DFT results

- Ba2MgPd3Sb4 [P-4m2]: r2SCAN+rVV10 computed VBM–CBM gap 0.00 eV